Computed values

Ag (metallic silver) by DFT (PBE) => mean Fermi velocity 13.90 10⁵ m/s, shear modulus (Hill average) 27.86 GPa, Young's modulus (Hill average) 75.86 GPa, elastic constant C11 111.3 GPa, elastic constant C12 81.18 GPa, elastic constant C44 42.05 GPa; vs lab value: shear modulus = 28 GPa (fcc), Young's modulus = 75.8 GPa (fcc, average), C11 = 122 GPa (fcc), C12 = 92 GPa (cubic, single crystal, 298 K, adiabatic), C44 = 43.7 GPa (single crystal)
AuCu3-type YIn3 (Pm-3m), at 6 GPa by DFT (PBEsol) (remark: doubtful) => mean Fermi velocity 6.778 10⁵ m/s
L12 Ni3Ge (Pm-3m), +2.4% uniaxial strain along [111] by DFT (PBEsol) => mean Fermi velocity 1.626 10⁵ m/s, Drude plasma energy (mean over directions) 1.735 eV, Drude plasma energy (in the basal plane) 1.745 eV, Drude plasma energy (along c) 1.714 eV, resistivity times mean free path, ρλ (mean over directions) 26.03 10⁻¹⁶ Ω m², resistivity times mean free path, ρλ (in the basal plane) 25.37 10⁻¹⁶ Ω m²
hcp La (P63/mmc), at 8 GPa by WC => mean Fermi velocity 4.592 10⁵ m/s
CsCl-type MgPd, under biaxial strain of +2% in the (001) plane by DFT (LDA) (remark: doubtful) => mean Fermi velocity 7.333 10⁵ m/s
W-Nb-Mo compound WNbMo2 (Fm-3m, cubic), fixed TaNbMo2 cell by DFT (PBEsol) => mean Fermi velocity 7.056 10⁵ m/s, Drude plasma energy (mean over directions) 7.526 eV, resistivity times mean free path, ρλ (mean over directions) 7.277 10⁻¹⁶ Ω m²
omega-phase titanium, pressurized to 6 GPa by LAK => mean Fermi velocity 2.123 10⁵ m/s
Pd3Pb (Pm-3m) by vdW-DF => mean Fermi velocity 2.411 10⁵ m/s
beta-cobalt monoaluminide, -2% strain applied along the [001] axis by optB88-vdW (remark: doubtful) => mean Fermi velocity 2.821 10⁵ m/s
hcp rhenium (P63/mmc, hexagonal), under biaxial strain of +2.4% in the (0001) plane by AM05 (remark: doubtful) => mean Fermi velocity 4.511 10⁵ m/s